Simulation summary

Within r2SCAN, Nb7P4 (C2/m, monoclinic) is found to have a shear elastic modulus of 112 GPa and an E of 285 GPa.

Within r²SCAN with independent particles and HSE06's gap, at 589 nm, monoclinic lithium metazirconate (C2/c, monoclinic) (gap: HSE06, wavelength: 589, thickness: 500) is found to have a refractive index at 589 nm (for photon energies below the direct gap) of 1.95 and a double refraction at 589 nm (if that is longer than the direct-gap wavelength) of 0.069.

InSc (P4/mmm, tetragonal) was studied in r²SCAN+rVV10, where its mass density equals 6.03 g/cm³, its E_compound − E_competing phases equals -65 meV atom⁻¹, its cohesive energy (E_coh) equals 4.00 eV per atom and its Fermi-level density of states equals 0.53 per eV per atom.

Cu2Pt3Sr (P6/mmm, hexagonal) was studied in r2SCAN, where its E_ad of H using r²SCAN equals -1.13 eV.